First-principles data

[HSE06] h-BN, Al–Al defect pair (Al_B–Al_B), at the measured lattice, charge +1, spin 1/2, about C2 symmetry, nucleus: B with 3 N at 1.42 to 1.47 Å, 2.88 Å from the atom with the most spin, mean of 2 alike (remark: in a test radical the isotropic part was over 25% off the all-electron value): principal ¹¹B hyperfine value (smallest in size) = -2.90 MHz, principal ¹¹B hyperfine value (middle in size) = -4.60 MHz, principal ¹¹B hyperfine value (largest in size) = -5.10 MHz, core-polarization part of the isotropic ¹¹B hyperfine coupling = -0.09 MHz
[HSE06] 4H-SiC, B–C defect pair (B_Si–C_Si), 4H polytype, charge 0, spin 1/2, on the quasi-cubic site of Si and the quasi-cubic site of Si, about C1 symmetry, nucleus: B with 3 C at 1.64 Å, part of the defect, 2.64 Å from the atom with the most spin (remark: in a test radical the isotropic part was over 25% off the all-electron value): principal ¹¹B hyperfine value (smallest in size) = 0.81 MHz, principal ¹¹B hyperfine value (middle in size) = 0.93 MHz, principal ¹¹B hyperfine value (largest in size) = 5.23 MHz, core-polarization part of the isotropic ¹¹B hyperfine coupling = 0.15 MHz